DFT results

r2SCAN + T-matrix and Boltzmann transport run on α-gallium oxide, copper substituting for gallium, charge state 0, 2 unpaired spins, isotropic average (remark: this method missed its lab check; leaves out scattering by the defect's spin or reorientation) finished: number density of defects degrading the 300 K lattice thermal conductivity by 10% = 9.6e+20 per cm³
HSE06 (partly with r2SCAN force constants) + T-matrix and Boltzmann transport run on indium gallium zinc oxide (R3m), antimony substituting for zinc, ordered cell, defect charge +2, 1 unpaired e⁻, free-carrier scattering omitted, isotropic average (remark: the same calculation in r2SCAN missed its lab check on dopants that give free carriers; the defect's scattering is probably a little low; leaves out scattering by the defect's spin or reorientation; the real, disordered material conducts heat much less well) finished: number density of defects degrading the 300 K lattice thermal conductivity by 10% = 4.3e+18 per cm³, number density of defects degrading the 300 K lattice thermal conductivity by 50% = 1.1e+20 per cm³
HSE06 (partly with r2SCAN force constants) + T-matrix and Boltzmann transport run on m-zirconia, tin substituting for zirconium, neutral defect, directionally averaged (remark: the same calculation in r2SCAN missed its lab check; the host's anharmonic force constants fit less well than usual) finished: number density of defects degrading the 300 K lattice thermal conductivity by 10% = 1e+20 per cm³
r2SCAN + T-matrix and Boltzmann transport run on β-silicon nitride, iridium substituting for silicon, +1 charge state, excluding phonon scattering by free carriers, isotropic average (remark: this method missed its lab check on dopants that give free carriers; the defect's scattering is probably a little low; this method makes the pure crystal's conductivity far too high; a defect's relative effect may be much too large) finished: number density of defects degrading the 300 K lattice thermal conductivity by 10% = 1.2e+18 per cm³, number density of defects degrading the 300 K lattice thermal conductivity by 50% = 2.2e+19 per cm³
HSE06 (partly with r2SCAN force constants) + T-matrix and Boltzmann transport run on wurtzite AlN (P63mc), interstitial Fe, charge +3, 1 unpaired electron, no free-carrier scattering, averaged over directions (remark: the same calculation in r2SCAN missed its lab check on dopants that give free carriers; the defect's scattering is probably a little low; leaves out scattering by the defect's spin or reorientation) finished: number density of defects degrading the 300 K lattice thermal conductivity by 10% = 5.8e+18 per cm³, number density of defects degrading the 300 K lattice thermal conductivity by 50% = 7.5e+19 per cm³
HSE06 (partly with r2SCAN force constants) + T-matrix and Boltzmann transport run on zinc blende ZnSe (F-43m), antimony substituting for zinc, charge state +1, free-carrier scattering neglected (remark: the same calculation in r2SCAN missed its lab check on dopants that give free carriers; the defect's scattering is probably a little low; from a small supercell, whose images affect the defect strongly) finished: number density of defects degrading the 300 K lattice thermal conductivity by 10% = 4.1e+18 per cm³, number density of defects degrading the 300 K lattice thermal conductivity by 50% = 1.1e+20 per cm³
PBEsol (partly with r2SCAN force constants) + T-matrix and Boltzmann transport run on wurtzite gallium nitride, phosphorus at an interstitial site, uncharged defect with 1 unpaired spin, mean over directions (remark: the same calculation in r2SCAN missed its lab check; leaves out scattering by the defect's spin or reorientation; from a small supercell, whose images affect the defect strongly) finished: number density of defects degrading the 300 K lattice thermal conductivity by 10% = 4.3e+18 per cm³, number density of defects degrading the 300 K lattice thermal conductivity by 50% = 6.2e+19 per cm³
r2SCAN + T-matrix and Boltzmann transport run on periclase (magnesium oxide), rhenium substituting for magnesium, defect charge +2, spin moment 3 μB, phonon-electron scattering not included (remark: this method missed its lab check on dopants that give free carriers; the defect's scattering is probably a little low; leaves out scattering by the defect's spin or reorientation) finished: number density of defects degrading the 300 K lattice thermal conductivity by 10% = 1.7e+19 per cm³, number density of defects degrading the 300 K lattice thermal conductivity by 50% = 2.4e+20 per cm³
PBEsol (partly with r2SCAN force constants) + T-matrix and Boltzmann transport run on ZB indium arsenide, molybdenum substituting for indium, defect charge +1, spin moment 2 μB, phonon-electron scattering not included (remark: the same calculation in r2SCAN missed its lab check on dopants that give free carriers; the defect's scattering is probably a little low; leaves out scattering by the defect's spin or reorientation; the host's gap nearly or wholly closes in this functional) finished: number density of defects degrading the 300 K lattice thermal conductivity by 10% = 2e+19 per cm³, number density of defects degrading the 300 K lattice thermal conductivity by 50% = 3.7e+20 per cm³
r2SCAN + T-matrix and Boltzmann transport run on wurtzite BeO (P63mc), interstitial B, charge +3, no free-carrier scattering, averaged over directions (remark: this method missed its lab check on dopants that give free carriers; the defect's scattering is probably a little low) finished: number density of defects degrading the 300 K lattice thermal conductivity by 10% = 5e+18 per cm³, number density of defects degrading the 300 K lattice thermal conductivity by 50% = 6e+19 per cm³
PBEsol (partly with r2SCAN force constants) + T-matrix and Boltzmann transport run on 4H-SiC (P63mc), interstitial Zn, 4H polytype, neutral, averaged over directions (remark: the same calculation in r2SCAN missed its lab check; from a small supercell, whose images affect the defect strongly) finished: number density of defects degrading the 300 K lattice thermal conductivity by 10% = 2e+18 per cm³, number density of defects degrading the 300 K lattice thermal conductivity by 50% = 3.7e+19 per cm³